Simulation summary

As substituting for Si at the MoSi2(110)/Si(001) interface, 2D concentration of 0.56×10¹⁴ atoms per cm² | DFT (r2SCAN) (remark: the reference site may not be converged; an idealized interface; this method failed its lab check) | E_seg (from bulk Si) -0.81 eV | interfacial segregation energy relative to bulk MoSi2 -1.48 eV